{"formula": "tetragonal VMo2Cr", "sg": "P4/nmm", "xc": "r²SCAN", "crystal density [g/cc]": 8.44, "energy relative to competing phases [meV/atom]": 78, "cohesive energy E_c [eV per atom]": 4.88, "D(E_F) [per eV per atom]": 0.48}
{"formula": "KAl2Sb2O6F", "sg": "R32", "xc": "r²SCAN", "crystal density [g/cc]": 3.53, "cohesive energy E_c [eV per atom]": 4.96}
{"formula": "trigonal Mg6Bi3As", "sg": "P-3m1", "xc": "r²SCAN", "crystal density [g/cc]": 5.38, "energy relative to competing phases [meV/atom]": 40, "cohesive energy E_c [eV per atom]": 2.40}
{"formula": "Fe5Co2Al7", "sg": "C2/m", "xc": "r²SCAN", "crystal density [g/cc]": 5.70, "energy relative to competing phases [meV/atom]": 32, "cohesive energy E_c [eV per atom]": 4.43, "D(E_F) [per eV per atom]": 0.21}
{"formula": "LiSiBO4", "sg": "I-4", "xc": "r²SCAN", "crystal density [g/cc]": 2.78, "cohesive energy E_c [eV per atom]": 6.08}
{"formula": "ThOTe", "sg": "P4/nmm", "xc": "r2SCAN+rVV10", "crystal density [g/cc]": 9.58, "energy relative to competing phases [meV/atom]": -97, "cohesive energy E_c [eV per atom]": 6.84, "expt.": "density 9.72 g/cm³ (PbFCl type, X-ray density, X-ray diffraction)"}
{"formula": "orthorhombic CoRh2", "sg": "Pnma", "xc": "r²SCAN", "crystal density [g/cc]": 11.23, "energy relative to competing phases [meV/atom]": 56, "cohesive energy E_c [eV per atom]": 5.16, "D(E_F) [per eV per atom]": 1.03}
{"formula": "tetragonal LaCuTc2O6", "sg": "P42/nmc", "xc": "r2SCAN+U", "crystal density [g/cc]": 7.06, "energy relative to competing phases [meV/atom]": 69}
{"formula": "rhombohedral Zn2AuInO4", "sg": "R3m", "xc": "r²SCAN", "crystal density [g/cc]": 7.95, "energy relative to competing phases [meV/atom]": 10, "cohesive energy E_c [eV per atom]": 3.92}
{"formula": "SiI4", "sg": "Pbcn", "xc": "r²SCAN", "crystal density [g/cc]": 3.77, "energy relative to competing phases [meV/atom]": 5, "cohesive energy E_c [eV per atom]": 2.37, "expt.": "SiI4 (Pa-3): density 4.108 g/cm³, cohesive energy 2.18 eV per atom (heats of formation)"}
{"formula": "rhombohedral Zn2ScGaS5", "sg": "R3m", "xc": "optB86b-vdW", "crystal density [g/cc]": 3.66, "energy relative to competing phases [meV/atom]": 85}
{"formula": "monoclinic CaNF", "sg": "C2/m", "xc": "r²SCAN", "crystal density [g/cc]": 3.06, "energy relative to competing phases [meV/atom]": 7, "cohesive energy E_c [eV per atom]": 5.02, "D(E_F) [per eV per atom]": 0.02}
{"formula": "triclinic BaCu4N2", "sg": "P-1", "case": "NM calculation", "xc": "r²SCAN", "crystal density [g/cc]": 6.55, "cohesive energy E_c [eV per atom]": 4.03, "D(E_F) [per eV per atom]": 0.409}
{"formula": "orthorhombic TaMo2AlB4", "sg": "Pmmm", "xc": "r²SCAN", "crystal density [g/cc]": 8.91, "energy relative to competing phases [meV/atom]": -9, "cohesive energy E_c [eV per atom]": 6.55, "D(E_F) [per eV per atom]": 0.24}
{"formula": "CuGaSiP3", "sg": "Pnnm", "case": "no spin", "xc": "r2SCAN+rVV10", "crystal density [g/cc]": 3.84, "cohesive energy E_c [eV per atom]": 4.04, "D(E_F) [per eV per atom]": 0.106}
{"formula": "rhombohedral Ca3CSe", "sg": "R3c", "xc": "r²SCAN", "crystal density [g/cc]": 2.87, "cohesive energy E_c [eV per atom]": 4.04}